DFT results

When the reaction MoOCl4* + H2 → MoHCl4(OH)* on amorphous Al2O3 with 7.2 OH per nm², carrying the product of MoCl5 → MoCl4* + Cl* (with one of the surface's O pulled off it and onto the Mo in the product's settled form, so that the unit has no bond to the surface) (1.11 nm² cell, gas at 10 Pa) is calculated with transition-state theory on rev-vdW-DF2//r2SCAN+rVV10 (remark: not checked against measurements; one patch of a glass that a learned potential made; the precursor's own reaction is doubtful; the slab has a lower form; with estimated vibrations), the log10 of the forward rate constant from the adsorbed state (s⁻¹) at 250 °C is -8.1.
We ran ωB97M-V without VV10//ωB97X-D3(BJ) on gaseous GaHFCl (name: chlorofluorohydridogallium) and found that its dipole moment is 2.24 D.
When a free-standing (001) film of 6 cation layers cut from monoclinic (P21/c) HfO2 (at +1.5% biaxial strain, bare) is calculated with r2SCAN on r2SCAN+rVV10 geometries (remark: not checked against measurements), the surface energy σ (mean of both faces, relative to the equally strained crystal) is 1.81 J/m^2, the excess energy over the strain-free bulk monoclinic polymorph (P21/c) is 526.6 meV per cation, the E_bulk(parent crystal, same strain) − E_bulk(monoclinic P21/c, unstrained) is 16.4 meV per cation and the magnitude of the vacuum-level offset between the two faces is 0.00 eV.
When V_O + N near the interface of a-SiO₂ on a-InGaZnO₄ (model 2) (d_int = 2.3 Å (in a-InGaZnO₄, from interface #1)) is calculated with DFT-HSE06 (remark: one site in one model; the defect moves or rebonds away from this site; an unsure charge correction; a lower structure may be missing; not checked against measurements), the nitrogen binding energy (positive when bound, relative to the free atom) for EF at the bottom of the conduction band of amorphous InGaZnO₄ is 3.59 eV.
We ran ωB97M-V/SMD//B3LYP-D4 with 12 explicit outer waters on the aqueous equilibrium [Sc(H2O)7]³⁺ + F⁻ ⇌ [ScF(H2O)5]²⁺ + 2 H2O (remark: this method missed its lab check; the method's mean absolute error on like measurements is 1.8 log units) and found that its log10 of the association constant at 25 °C is 5.4 and its ΔG° of reaction at 25 °C is -30.9 kJ/mol.
We ran B2GP-PLYP-D3(BJ)//ωB97X-D3(BJ) on the gas-phase dissociation NHMe → NMe + H (parent molecule: methylaminyl radical) (remark: not checked against measurements) and found that its ΔE_diss(0 K) is 3.51 eV.
When the aqueous Si(OH)F₂-OSiH₃ + F⁻ reaction (Si–O cleavage, SiO₂ cluster model) (plus 3 explicit H2O, etchant conc. 1 M, proceeding associatively) is calculated with LC-ωPBE-D3(BJ)/SMD//B3LYP-D4 (remark: this method missed its lab check), the G_rel of the 4th TS (Si–O bond-breaking step, 25 °C, separated reactants as reference) is 43.9 kJ/mol and the Gibbs free energy change from the separated reactants to the product complex at 25 °C is -0.2 kJ/mol.
We ran LAK ΔSCF on r2SCAN geometries on an Al atom (bonded to 4 O at 1.77 to 1.85 Å; 3.6 Å into the amorphous Al2O3 from the electrode's outer plane) in a stack of amorphous Al₂O₃ film between (110)-oriented tungsten electrodes (remark: atoms' shifts narrowly missed their lab check; one small model of the interface; the stack has a lower, rebuilt form; the shift's zero is unsure by a few tenths of an eV; the frozen core made Al's shifts 12% off in test molecules) and found that its Al 2p binding energy shift relative to the average in amorphous Al₂O₃ at 3 to 5.5 Å from the metal is 0.21 eV.
We ran LC-ωPBE-D3(BJ)/SMD//B3LYP-D4 on the aqueous oxidation of the Ge-H bond of Ge(GeH3)2(SiH3)-H (a cluster model of SiGe) by HO2⁻ (3 further explicit waters, etchant at 1 mol/L, one-step oxidation) (remark: this method missed its lab check; the change with temperature is unreliable; B3LYP-D4 and ωB97M-V disagree, so the saddle may be misplaced; ωB97M-V's barriers for Ge and SiGe are far above those from measured etch rates) and found that its log10 of the Eyring rate constant per bond (s⁻¹) at 80 °C and 1 M etchant is -10.6.
We ran transition-state theory on r2SCAN+rVV10 on the reaction Mo(PhEt)2 → C16H19Mo* + H* (by C-H scission; Mo(PhEt)2 = bis(ethylbenzene)molybdenum) at a full inhibitor layer of bis(dimethylamino)dimethylsilane (bound by SiMe2(NMe2)2 → SiC4H12N* + C2H6N*; 1.3 per nm²) on clean W(110) (1.48 nm² supercell, gas pressure 10 Pa) (remark: not checked against measurements; a structure isn't fully relaxed; the inhibitors move aside, over an unknown barrier; with estimated vibrations) and found that its log10 of the reaction probability per surface collision at 250 °C is -9.3.
We ran DD-RSH-CAM on O on P's site in zinc-blende AlP [F-43m] (remark: this method missed its lab check) and found that its most positive stable charge is 1 e and its lowest stable net charge is -1 e.
When gaseous MnF2 (name: manganese difluoride) is calculated with binary-encounter-Bethe (BEB) theory on Hartree-Fock orbitals with an ωB97M-V threshold (remark: not checked against measurements; Hartree-Fock's electronic state may differ from DFT's), the kiz (Maxwellian, Te = 2 eV) is 1.9e-17 m³/s, the kiz (Maxwellian, Te = 3 eV) is 2.8e-16 m³/s, the kiz (Maxwellian, Te = 5 eV) is 2.9e-15 m³/s and the kiz (Maxwellian, Te = 10 eV) is 2.2e-14 m³/s.
We ran RPBE on rescaled r2SCAN geometries on H trapped at a vacancy of C in MoC [P-6m2] (H next to 6 Mo and 8 C) (remark: not checked against measurements) and found that its binding energy of interstitial hydrogen to the vacancy excluding ZPE (positive for attraction) is 0.56 eV and its trapping energy of interstitial hydrogen at the vacancy (positive if trapping is favourable, including r2SCAN zero-point energy) is 0.70 eV.
We ran HSE06 ΔSCF on r2SCAN+rVV10 geometries on an F atom (bonded to Ga of the surface; F-surface Ga 1.76 Å) of reacted XeF2 (split into Xe (on Zn) and 2 × F (on Ga)) on bare a-InGaZnO₄ (areal coverage of 0.86 per square nanometer) (remark: its lab check passed, but had no case like this; one small patch, and a learned potential made the glass; other products may be lower) and found that its F 1s XPS peak position on a binding-energy scale zeroed at the adsorbate-free surface's vacuum level and calibrated with one measured line is 690.33 eV.
We ran r2SCAN+rVV10 on the band of the O-H stretch of weakly hydrogen-bonded OH bonded to Si (one mode per cell) at the reacting site before the step O-H* + RuCp2 → O-Ru(C5H5)* + CpH on SiO₂(101) (α-cristobalite, 4.9 single silanols/nm²) (supercell cross-section 1.6 nm²) (remark: such values missed their lab check in r2SCAN+rVV10) and found that its harmonic normal-mode frequency is 3697 cm⁻¹ and its vibrational wavenumber in the harmonic approximation with hydrogen exchanged for deuterium is 2693 cm⁻¹.
We ran r2SCAN-D4//PBE0-D3(BJ) on the gas-phase reaction Al(MeCp)(CH3)2 → AlH(CH3)2 + cyclo[C(CH2)CHCHCHCH] (remark: the same calculation in ωB97M-V missed its lab check) and found that its reaction enthalpy ΔrH at T = 298 K is 200.8 kJ/mol.
When the (111) surface of NbC [Fm-3m] (15.5 Å slab, with a stepped cut in a cell of 6.34 × 6.34 Å at 60°, on one of the slab's two faces, for the C atom 2.22 Å below the outermost atom) is calculated with DFT-r2SCAN, the Bader charge is -2.01 e and the shortest carbon-niobium distance is 2.214 Å.
We ran B2GP-PLYP-D3(BJ)//ωB97X-D3(BJ) on gaseous RhFCl⁺ (triplet, cation of: chlorofluororhodium) (remark: a ground state's spin is unsure) and found that its relative electronic energy of the quintet state (triplet = 0) is 0.07 eV.
When gaseous Ni(PF3)2⁺ (doublet, cation of: bis(trifluorophosphine)nickel) is calculated with ωB97X-D3(BJ), the zero-point energy is 0.592 eV.
We ran DFT-r2SCAN on an O atom (bonded to 1 Ga and 3 Zn; 3.64 Å from the defect) at an O vacancy (charge 0; the missing O was bonded to 1 In, 1 Ga and 1 Zn; nearest metals Zn at 1.5 Å, Ga at 1.7 Å, In at 2.1 Å, Ga at 2.9 Å and Zn at 3.5 Å) in amorphous phase of In-Ga-Zn-O with 2:1:1 cation stoichiometry (remark: such values missed their lab check; a learned potential made the glass) and found that its oxygen-17 quadrupolar coupling C_Q is 3.83 MHz and its asymmetry ηQ of the quadrupole coupling tensor is 0.20.
When O in place of one Ru atom 2.1 Å below the Ru(0001) surface (O relaxes off the site) is calculated with r2SCAN+rVV10 on rescaled rev-vdW-DF2 geometries (remark: the same calculation in rev-vdW-DF2 missed its lab check on pure metals), the ΔE for host + H₂O(g) → host with O replacing one Ru + H₂(g) + Ru(s) is 3.71 eV and the segregation energy relative to the equivalent site 4.2 Å below the surface (negative if this site is favored) is -0.14 eV.
When an F atom (in C4F4; bonded to C; one of 2 alike) of reacted hexafluorobutadiene (split into C4F4 (on Mo) and 2 × F (on Mo)) on bare Mo(110) (coverage 0.89 per nm²) is calculated with PBEsol ΔSCF on r2SCAN+rVV10 geometries (remark: not checked against measurements; other products may be lower), the F 1s binding energy shift relative to F bonded to C in gas-phase C₄F₆ (1.31 Å from its heavy neighbor), with the adsorbate-free surface's work function added is -3.94 eV.
When subsurface interstitial N under the Rh(110) surface (1.6 N atoms/nm², most stable site 2.15 to 4.3 Å deep) is calculated with BEEF-vdW on rescaled rev-vdW-DF2 geometries (remark: the same calculation in rev-vdW-DF2 missed its lab check on pure metals), the N absorption energy E_abs referenced to gas-phase NH₃ − 3/2 H₂ (negative values are exothermic) is 2.67 eV and the E_rel with respect to N_ads is 1.91 eV.
When the aqueous cleavage of the Si-N bond of Si(NHSiH3)2F-NHSiH3 (a cluster model of silicon nitride) by H3PO4 with H3O⁺ (3 further explicit waters, etchant at 1 mol/L, its parts already together, associative path) is calculated with PBE0-D3(BJ)/SMD//B3LYP-D4 (remark: this method missed its lab check; the change with temperature is unreliable; ωB97M-V's Si-N barriers are far below those from measured etch rates), the log10(k_Eyring/s⁻¹) per bond at 80 °C with 1 mol/L pre-associated etchant is 8.1 and the log10(k_Eyring/s⁻¹) per bond at 160 °C with 1 mol/L pre-associated etchant is 7.2.
When a surface Ti atom (bonded to 5 N, and to F of the adsorbate; 0.1 Å below the adsorbate-free surface's top heavy atom; one of 4 alike) beside intact adsorbed HfF4 on bare TiN(100) (coverage 0.86 per nm²) is calculated with r2SCAN ΔSCF on r2SCAN+rVV10 geometries (remark: its lab check passed, but had no case like this; its calibration, in a metal, may not carry over), the binding energy of the Ti 2p3/2 photoemission line (zero at the Fermi level, calibrated using one measured line) is 454.80 eV.
When Si-N bond breaking by OH⁻ (aqueous, SiO_xN_y cluster model Si(OSiH₃)₂(NH₂)-NHSiH₃) (plus 3 explicit H2O, etchant conc. 1 M, proceeding associatively) is calculated with ωB97M-V/C-PCM//B3LYP-D4 (remark: this method missed its lab check; the change with temperature is unreliable; probably overstates the barrier, as another protonated group would leave first; ωB97M-V's Si-N barriers are far below those from measured etch rates), the log10 of the Eyring rate constant per bond (s⁻¹) at 80 °C and 1 M etchant is 4.1.
When an O atom (bonded to 1 In and 3 Ga at 1.87 to 2.60 Å) in amorphous phase of In-Ga-Zn-O with 1:2:1 cation stoichiometry (defect-free, melt-quenched sample 2) is calculated with LAK on r2SCAN geometries (remark: such values missed their lab check; a learned potential made the glass), the oxygen-17 quadrupolar coupling C_Q is 4.91 MHz.
When an isolated neutral Mg–Ar atom pair (lowest electronic state found, positive when Ar carries the partial positive charge) is calculated with scalar-relativistic r2SCAN, the net electric dipole at a pair distance of 2.6 Å is 2.40 D, the net electric dipole at a pair distance of 2.8 Å is 1.81 D, the net electric dipole at a pair distance of 3 Å is 1.31 D, the net electric dipole at a pair distance of 3.25 Å is 0.84 D, the net electric dipole at a pair distance of 3.5 Å is 0.52 D and the net electric dipole at a pair distance of 3.75 Å is 0.31 D.
When an intermediate of the gas-phase ligand exchange Ta((CH3)3CN)(N(CH3)2)3 + AlH3 → TaH((CH3)3CN)(N(CH3)2)2 + AlH2(N(CH3)2) (spin multiplicity 1, containing both the breaking and the forming bonds) is calculated with ωB97M-V//ωB97X-D3(BJ) (remark: not checked against measurements), the H − H(separated reactants) at 298 K is -154.0 kJ/mol.
We ran LAK on Al5Mo [R-3c] (r2SCAN structure) and found that its average Fermi velocity is 6.96 ×10⁵ m/s.
We ran DFT-PBEsol on TiO₂:Al,H (rutile, 1 Al_Ti + 1 H_i in 8 f.u.) (most stable arrangement found, (110)-oriented film, +2% in-plane biaxial strain, P1 symmetry, axes of the ideal rutile cell, a ≤ b, monodomain, clamped-cell response at 0 K) (remark: the same calculation in r2SCAN+rVV10 missed its lab check; the cell is polar, so this may be a frozen ferroelectric's response; r2SCAN+rVV10 missed a lab check of how strain shifts anatase's soft mode; undoped rutile TiO2 comes out much too soft) and found that its induced polarization along the film normal at E = 1 MV/cm (softer bias polarity) is 9.19 μC/cm2 and its dielectric energy storage density under 1 MV/cm perpendicular to the film for the softer field sign is 4.38 J/cm³.
When an O atom (bonded to 2 In and 1 Zn; 2.96 Å from the defect) at an O vacancy (charge 0; the missing O was bonded to 3 In and 1 Zn; nearest metals In at 1.7 Å, In at 2.1 Å, Zn at 2.3 Å, In at 2.4 Å and Zn at 3.3 Å) in amorphous phase of In-Ga-Zn-O with 4:1:1 cation stoichiometry is calculated with DFT-r2SCAN (remark: such values missed their lab check; a learned potential made the glass; it may ionize in a larger cell), the oxygen-17 quadrupolar coupling C_Q is 4.36 MHz and the asymmetry ηQ of the quadrupole coupling tensor is 0.27.